DFT results

Within learned potential, on a structure that it relaxed and DFT didn't, the LiGeVO4(110) surface (Imma) is found to have a CO adsorption energy from a machine learning potential (structure relaxed with that potential, not DFT) of -0.63 eV.

the Ti3Ga2N2(0001) surface (P-3m1) was studied in learned potential, on a structure that it relaxed and DFT didn't, where its CO adsorption energy from a machine learning potential (structure relaxed with that potential, not DFT) equals -0.10 eV.